Computed values

Crystal  Space group  Method  Result
Ir₂Ca₂Si₂C  C2/m, #12  r2SCAN meta-GGA  free-carrier plasma energy without interband screening 2.96 eV; smallest principal value of unscreened ħω_p 2.01 eV; lowest plasmon excitation energy 16.98 eV; total solar absorptance of an opaque surface 53 %; T_vis of a 10 nm film 35 %; hyperbolic spectral bandwidth Δ(ħω) 0.00 eV
La₄Cu₂Ag₅ intermetallic  P2/m, #10  r2SCAN meta-GGA  mean atomic volume 25 Å3/atom
lithium hafnium vanadium selenide (Li₃HfV₂Se₆)  C2/m, #12  r2SCAN meta-GGA  electron density-of-states effective mass 15 m₀; conduction band effective density of states N_c at 300 K 1.5e+21 per cm³; spacing of the two lowest conduction bands in the spin channel of the CBM 0.84 eV; hole effective mass 2.7 m₀; hole density-of-states effective mass 3.3 m₀; N_v at 300 K 1.5e+20 per cm³
strontium platinum germanide (SrPt₃Ge₂)  P6/mmm, #191  r2SCAN meta-GGA  ε_2 at 0.5 eV excluding the intraband (Drude) term 51; ε_2 at 0.75 eV excluding the intraband (Drude) term 41; ε_2 at 1 eV excluding the intraband (Drude) term 26; ε_2 at 1.25 eV excluding the intraband (Drude) term 23; ε_2 at 1.5 eV excluding the intraband (Drude) term 17; ε_2 at 2 eV excluding the intraband (Drude) term 12
zirconium copper phosphide (Zr₉Cu₂P₄)  P4/mbm, #127  r2SCAN meta-GGA  mean atoms-in-molecules (AIM) basin volume for Zr 17.0 Å³; mean atoms-in-molecules (AIM) basin volume for Cu 16.3 Å³; mean atoms-in-molecules (AIM) basin volume for P 21.3 Å³
thallium plutonium fluoride (TlPu₂F₈)  C2/m, #12  r2SCAN+U  ΔH_f -3.7 eV per atom
Re₆RhPt intermetallic  P6̄m2, #187  r2SCAN meta-GGA  density of states at the Fermi level 0.51 per eV per atom
NH4CH2NS2  Cc  r2SCAN+rVV10  effective mass of electrons 2.00 m₀